{"compound": "trinickel silicide", "space_group": "Pm3̄m", "system": "lanthanum diffusion via vacancies, on Ni's site, paired with a vacancy of Ni", "method": "RPBE on r²SCAN geometries", "remark": "not checked against measurements; an upper bound; activation energies built on it missed their lab check", "3D migration barrier [eV]": 2.36, "highest saddle-point energy for solute jumps, relative to the most stable solute–vacancy pair [eV]": 2.19}
{"compound": "dititanium nitride", "space_group": "P4₂/mnm", "system": "diffusion of interstitial iron", "method": "optB86b-vdW on r²SCAN geometries", "remark": "not checked against measurements", "energy barrier for migration parallel to [001] [eV]": 0.31, "upper bound on the migration barrier for three-dimensional diffusion [eV]": 2.29, "formation energy of the highest transition state for Fe migration, referenced to bulk Fe [eV]": 3.32}
{"compound": "vanadium mononitride", "space_group": "P6̄m2", "system": "nickel diffusion via vacancies, on V's site, paired with a vacancy of V", "method": "optB86b-vdW on r²SCAN geometries", "remark": "not checked against measurements; activation energies built on it missed their lab check", "Em in the (001) plane [eV]": 2.23, "upper bound on the migration barrier for three-dimensional diffusion [eV]": 2.87, "highest saddle-point energy for solute jumps, relative to the most stable solute–vacancy pair [eV]": 1.85}
{"compound": "bixbyite yttria", "system": "V_Y-mediated Mg_Y diffusion, path: the lowest for long-range travel, charge -4", "method": "HSE06 hybrid DFT", "remark": "the pair may not be bound; not checked against measurements", "activation barrier for hopping [eV]": 2.47}